Calculated properties

crystal & symmetry & theory & result \\
\hline
CaMoSiO5 & C2/c & r2SCAN+U & electron effective mass at 2° from the c axis 0.75 m₀; effective electron mass at 2° to the a* axis 5.6 m₀ \\
Fe3Rh12Ir & P4/mmm & r²SCAN & modulus of the Fe atomic spin moment with SO coupling 3.38 Bohr magnetons; total spin moment (SOC included) 4.11 μB per formula unit \\
CrGaMn₂ & P4/mmm & r²SCAN & nearest-neighbour Mn–Cr distance 2.67 angstrom; nearest-neighbour Mn–Ga distance 2.67 angstrom \\
Co₂CrMn & I4/mmm & r²SCAN & net magnetic moment μ 0.00 Bohr magnetons per atom \\
RhPt3Ga & Cmcm & r²SCAN & CIELAB lightness 85; a* coordinate in CIELAB color space 0.00; b* (CIELAB color) 4; CIE 1976 a,b chroma 4 \\
C12H24HgI2O6 & C2/m & r2SCAN+rVV10 & avg. Bader charge (Hg) 0.67 e; avg. Bader charge (H) 0.03 e; avg. Bader charge (C) 0.51 e; avg. Bader charge (O) -1.12 e; avg. Bader charge (I) -0.33 e \\
In₂Na₂S₆Zr & C2/m & r²SCAN & magnitude of the In quadrupole coupling constant 65.8 MHz; highest In NQR frequency 10.9 MHz; electric field gradient V_zz at Zr -1.80 ×10²¹ V/m²; electric field gradient asymmetry η at the zirconium nucleus 0.26; magnitude of the Zr quadrupole coupling constant 7.67 MHz; highest Zr NQR frequency 2.27 MHz \\
CeCs₂Sc₂Se₆ & C2/m & r2SCAN+rVV10 & ΔE_hull 17 meV per atom; cohesive energy 4.65 eV/atom; crystallographic density D_x 4.55 g/cm3 \\
Br₆KSmSr & P-31c & r2SCAN+rVV10 & m_e* in the ab plane 2.9 m₀; c-axis electron effective mass 14 m₀ \\
In2PuO6 & P42/mnm & r²SCAN & net magnetic moment μ 0.22 Bohr magnetons per atom \\
Bi2Pd2O7 & Fd-3m & r²SCAN & Pugh's ductility index (B/G) 2.38; speed of sound (longitudinal) 5.73 km s⁻¹; v_t 2.98 km s⁻¹; mean sound velocity v_m 3.33 km s⁻¹; Debye characteristic temperature 425 K; minimal lattice thermal conductivity (k_min) 1.2 W/mK \\
HfOZr & P2₁/c & r²SCAN & bulk elastic modulus 177 GPa \\